DFT results

| Compound | Symmetry | System | Functional | Remark | Result |
|---|---|---|---|---|---|
| Ca₅P₃O₁₂F(112̄0)/tetragonal ZrO₂(100) interface | - | - | r2SCAN+rVV10 | - | work of separation 1.11 J/m²; shortest distance across 2.02 Å; interface dipole -0.503 eV |
| PbS(111)/YOF(0001) interface | - | - | r2SCAN+rVV10 | - | work of separation 0.184 J/m²; shortest distance across 2.86 Å; interface dipole 0.0970 eV |
| P-4m2 CdZnTe2(100) [zincblende (110)] on Fm-3m SnTe(110) | - | - | r2SCAN+rVV10 with HSE06 band edges | - | valence offset (film less substrate) -0.730 eV; conduction offset (film less substrate) 0.545 eV |
| Dy(101̄0)/Ba₂ZrO₄(001) interface | - | - | r2SCAN+rVV10 | - | shortest distance across 2.17 Å; interface dipole 3.06 eV |
| Cu(100)/CoAsS(100) interface, fit 4 | - | - | r2SCAN+rVV10 | - | shortest distance across 2.25 Å; interface dipole -0.535 eV |
| I-43m Li3NbO4(110) on P21/c Ca3WO6(10-1) | - | - | r2SCAN+rVV10 | - | work of separation 1.01 J/m²; shortest distance across 1.78 Å; interface dipole -0.153 eV |
| RbH(100)/SnO₂(100) interface | - | - | r2SCAN+rVV10 | - | work of separation 0.340 J/m²; shortest distance across 2.82 Å; interface dipole -2.20 eV |
| CdBr2 on In2Se3-tet | - | - | HSE06 with r2SCAN's spin-orbit shift | - | computed lower sheet's gap 1.50 eV; computed upper sheet's gap 4.38 eV |
| Co21Ga2B6 | Fm-3m | (110) surface | DFT-r2SCAN | - | surface energy 2.49 J/m2 |
| Ni(111) on LaScO3(100) (orthorhombic perovskite structure) | - | - | r2SCAN+rVV10 with HSE06 band edges | - | electron barrier 2.74 eV |
| BP(110)/SrNb₂O₆(010) interface, fit 2 | - | - | r2SCAN+rVV10 | - | work of separation 1.06 J/m²; shortest distance across 1.43 Å; interface dipole 1.96 eV |
| GeSe(001) on top of GdScO₃(100) | - | - | r2SCAN+rVV10 with HSE06 band edges | 4f levels left out | valence offset (film less substrate) 3.10 eV; conduction offset (film less substrate) -1.85 eV |
| Al₀.₁₈₇₅Ga₀.₈₁₂₅As₀.₃₁₂₅Sb₀.₆₈₇₅/Ga₀.₄₃₇₅In₀.₅₆₂₅As interface, coherently strained to (001)-oriented AlAs₀.₄₃₇₅Sb₀.₅₆₂₅ | - | - | HSE06 + SOC | - | electron barrier from the first layer into the second -0.715 eV; hole barrier from the first layer into the second 0.404 eV; computed first layer's gap 0.818 eV; computed second layer's gap 0.507 eV |
| NiGe(101)/TiN(100) interface | - | - | r2SCAN+rVV10 | - | work of separation 1.90 J/m²; shortest distance across 1.96 Å; contact potential 1.91 eV |
| Fm-3m MgO(100) on F-43m SiC(110) | - | - | r2SCAN+rVV10 | - | work of separation 1.85 J/m²; shortest distance across 1.74 Å; interface dipole -2.40 eV |
| C2/m Ni3Sn4(001) on R-3 In6WO12(11-20) | - | - | r2SCAN+rVV10 | - | shortest distance across 2.03 Å; interface dipole 0.574 eV |
| LaSn₃(110)/tetragonal BaTiO₃(110) interface | - | - | r2SCAN+rVV10 | - | shortest distance across 2.33 Å; interface dipole -0.322 eV |
| PrPt₂(110)/AgAlTe₂(101) interface | - | - | r2SCAN+rVV10 | - | shortest distance across 2.42 Å; interface dipole -1.52 eV |
| Ba₂Nb₅O₉(001)/Cu(100) interface | - | - | r2SCAN+rVV10 | - | work of separation 1.44 J/m²; shortest distance across 3.08 Å; contact potential -2.20 eV |
| Pd(001)/polar orthorhombic hafnia-type HfO₂(100) stack | - | - | r2SCAN+rVV10 | - | spacing 1.65 Å |
| bismuth platinate pyrochlore | - | (331) slab | DFT-r2SCAN | may be polar | surface energy 1.09 J/m2 |
| GaF₃(101̄4) on top of AlF₃(101̄4), fit 2 | - | - | r2SCAN+rVV10 with HSE06 band edges | - | valence offset (film less substrate) -0.186 eV; conduction offset (film less substrate) -3.17 eV |
| I4/mmm CaO2(001) on I-4 Cu2ZnSnS4(001) | - | - | r2SCAN+rVV10 | - | work of separation 0.623 J/m²; shortest distance across 1.98 Å; interface dipole -1.11 eV |
| Na(100)/PtO₂(110) interface | - | - | r2SCAN+rVV10 | - | shortest distance across 2.17 Å; interface dipole -4.70 eV |